Calculated properties

## amorphous In-Ga-Zn oxide (In:Ga:Zn = 5:1:3), O atom (bonded to 2 In and 2 Zn at 1.99 to 2.18 Å), defect-free, quenched sample 1
r2SCAN with semicore states results
remark: such values missed their lab check; a learned potential made the glass
electric quadrupole coupling constant C_Q of the O-17 nucleus: -1.84 MHz

## amorphous InGaZnO4 quenched at 270 K/ps, O atom (bonded to 1 In and 2 Ga; 3.22 Å from the defect) (the higher in coupling of 2 such) at interstitial H (charge -1; as H on metal; nearest metals Zn at 1.7 Å, In at 1.9 Å, Ga at 2.9 Å, In at 3.1 Å and Ga at 3.5 Å)
HSE06 on r2SCAN geometries results
remark: such values missed their lab check; a learned potential made the glass; usually not the lowest form at this charge; includes a lasting rearrangement of the glass
electric quadrupole coupling constant C_Q of the O-17 nucleus: 5.15 MHz

## amorphous In-Ga-Zn-O (In:Ga:Zn = 1:2:1), O atom (bonded to 1 In and 2 Ga at 1.84 to 2.19 Å), defect-free quenched configuration #3
HSE06 on r2SCAN geometries results
remark: such values missed their lab check; a learned potential made the glass
electric quadrupole coupling constant C_Q of the O-17 nucleus: 5.71 MHz

## amorphous InGaO_x (In/Ga = 3/1), O atom (bonded to 3 In at 2.07 to 2.17 Å), defect-free quenched configuration #4
LAK on r2SCAN geometries results
remark: such values missed their lab check; a learned potential made the glass
electric quadrupole coupling constant C_Q of the O-17 nucleus: 4.61 MHz

## amorphous In-Ga-Zn-O (In:Ga:Zn = 3:1:2), O atom (bonded to 2 In and 1 Ga at 1.95 to 2.10 Å), defect-free quenched configuration #1
r2SCAN with semicore states results
remark: such values missed their lab check; a learned potential made the glass
electric quadrupole coupling constant C_Q of the O-17 nucleus: 4.83 MHz

## non-crystalline In2O3, O atom (bonded to 3 In at 2.06 to 2.12 Å), defect-free quenched configuration #4
r2SCAN with semicore states results
remark: such values missed their lab check; a learned potential made the glass
electric quadrupole coupling constant C_Q of the O-17 nucleus: 4.81 MHz

## amorphous In-Ga-Zn-O (In:Ga:Zn = 3:1:1), O atom (bonded to 2 In, 1 Ga and 1 Zn at 1.87 to 2.27 Å), defect-free quenched configuration #3
LAK on r2SCAN geometries results
remark: such values missed their lab check; a learned potential made the glass
electric quadrupole coupling constant C_Q of the O-17 nucleus: -1.56 MHz

## amorphous In-Ga oxide (In:Ga = 1:1), O atom (bonded to 2 In and 2 Ga at 1.90 to 2.39 Å), defect-free, quenched sample 2
r²SCAN results
remark: such values missed their lab check; a learned potential made the glass
electric quadrupole coupling constant C_Q of the O-17 nucleus: 3.45 MHz
η (EFG): 0.25

## amorphous In-Ga-Zn oxide (In:Ga:Zn = 2:1:1), O atom (bonded to 2 In and 1 Zn; 3.28 Å from the defect) at an O vacancy holding two H (charge +2; as one H on metal and a hydroxyl; the missing O was bonded to 1 In, 1 Ga and 2 Zn; nearest metals In at 1.8 Å, Zn at 2.0 Å, Zn at 2.2 Å, Ga at 2.4 Å and Zn at 3.6 Å)
HSE06 on r2SCAN geometries results
remark: such values missed their lab check; a learned potential made the glass
electric quadrupole coupling constant C_Q of the O-17 nucleus: 5.26 MHz

## amorphous In-Ga-Zn-O (In:Ga:Zn = 1:1:2), O atom (bonded to 2 In, 1 Ga and 1 Zn; 3.43 Å from the defect) at an O vacancy (charge +2; the missing O was bonded to 2 In and 2 Zn; nearest metals Zn at 2.0 Å, In at 2.4 Å, In at 2.4 Å, Zn at 3.0 Å and Ga at 3.4 Å)
LAK on r2SCAN geometries results
remark: such values missed their lab check; a learned potential made the glass; includes a lasting rearrangement of the glass
electric quadrupole coupling constant C_Q of the O-17 nucleus: 2.41 MHz

## amorphous InZnO_x (In/Zn = 1/2), O atom (bonded to 2 In and 2 Zn at 1.94 to 2.24 Å), defect-free quenched configuration #1
LAK on r2SCAN geometries results
remark: such values missed their lab check; a learned potential made the glass
electric quadrupole coupling constant C_Q of the O-17 nucleus: 1.18 MHz

## amorphous InZnO_x (In/Zn = 1/1), O atom (bonded to 3 In and 1 Zn; 2.62 Å from the defect) at interstitial H (charge -1; as H on metal; nearest metals Zn at 1.6 Å, Zn at 1.8 Å, In at 2.6 Å, In at 2.8 Å and Zn at 3.2 Å)
LAK on r2SCAN geometries results
remark: such values missed their lab check; a learned potential made the glass; usually not the lowest form at this charge; includes a lasting rearrangement of the glass
electric quadrupole coupling constant C_Q of the O-17 nucleus: -1.80 MHz

## amorphous In-Ga-Zn-O (In:Ga:Zn = 4:1:1), O atom (bonded to 2 In and 1 Zn at 1.92 to 2.06 Å), defect-free quenched configuration #2
r²SCAN results
remark: such values missed their lab check; a learned potential made the glass
electric quadrupole coupling constant C_Q of the O-17 nucleus: 4.59 MHz
η (EFG): 0.03

## amorphous In-Ga-Zn-O (In:Ga:Zn = 4:2:3), O atom (bonded to 3 In and 1 Ga; 3.55 Å from the defect) at interstitial H (charge -1; as H on metal; nearest metals In at 1.7 Å, In at 2.1 Å, Zn at 2.9 Å, Ga at 3.0 Å and In at 3.1 Å)
r²SCAN results
remark: such values missed their lab check; a learned potential made the glass; usually not the lowest form at this charge
electric quadrupole coupling constant C_Q of the O-17 nucleus: 1.47 MHz
η (EFG): 0.56

## amorphous In-Ga-Zn-O (In:Ga:Zn = 1:3:2), O atom (bonded to 2 Ga and 1 Zn at 1.85 to 1.88 Å), defect-free quenched configuration #2
r²SCAN results
remark: such values missed their lab check; a learned potential made the glass
electric quadrupole coupling constant C_Q of the O-17 nucleus: 5.27 MHz
η (EFG): 0.70

## amorphous In-Ga-Zn oxide (In:Ga:Zn = 2:1:2), O atom (bonded to 1 In and 3 Zn at 1.97 to 2.15 Å), defect-free, quenched sample 1
HSE06 on r2SCAN geometries results
remark: such values missed their lab check; a learned potential made the glass; the sign means little, as η is near 1
electric quadrupole coupling constant C_Q of the O-17 nucleus: -2.27 MHz

## amorphous In-Ga-Zn-O (In:Ga:Zn = 3:2:1), O atom (bonded to 1 In, 1 Ga and 1 Zn; 3.06 Å from the defect) at interstitial H (charge +1; as a hydroxyl; nearest metals Zn at 2.4 Å, Ga at 2.5 Å, In at 2.6 Å, In at 2.9 Å and Ga at 3.0 Å)
LAK on r2SCAN geometries results
remark: such values missed their lab check; a learned potential made the glass
electric quadrupole coupling constant C_Q of the O-17 nucleus: 4.85 MHz

## amorphous In-Ga-Zn-O (In:Ga:Zn = 1:3:6), O atom (bonded to 4 Zn; 3.84 Å from the defect) at interstitial H (charge -1; as a hydroxyl; nearest metals Zn at 2.4 Å, Zn at 2.5 Å, Ga at 2.8 Å, Ga at 2.9 Å and Zn at 2.9 Å)
LAK on r2SCAN geometries results
remark: such values missed their lab check; a learned potential made the glass; it may ionize in a larger cell; metals trap two of the electrons, and in HSE06 such forms are almost never as stable as charge +1
electric quadrupole coupling constant C_Q of the O-17 nucleus: -2.17 MHz

## amorphous In-Ga-Zn-O (In:Ga:Zn = 10:1:1), O atom (bonded to 3 In; to 4 In without the defect; 3.72 Å from the defect) at interstitial H (charge -1; as a hydroxyl; nearest metals In at 2.6 Å, Ga at 2.7 Å, In at 2.7 Å, In at 3.1 Å and Zn at 3.2 Å)
LAK on r2SCAN geometries results
remark: such values missed their lab check; a learned potential made the glass; metals trap two of the electrons, and in HSE06 such forms are almost never as stable as charge +1; includes a lasting rearrangement of the glass; the sign means little, as η is near 1
electric quadrupole coupling constant C_Q of the O-17 nucleus: 4.04 MHz

## amorphous In-Ga-Zn-O (In:Ga:Zn = 2:2:1), O atom (bonded to 2 Ga and 2 Zn; 2.81 Å from the defect) at interstitial H (charge -1; as a hydroxyl; nearest metals Zn at 2.4 Å, In at 2.7 Å, In at 2.8 Å, Ga at 2.9 Å and In at 3.1 Å)
r²SCAN results
remark: such values missed their lab check; a learned potential made the glass; metals trap two of the electrons, and in HSE06 such forms are almost never as stable as charge +1
electric quadrupole coupling constant C_Q of the O-17 nucleus: 3.39 MHz
η (EFG): 0.74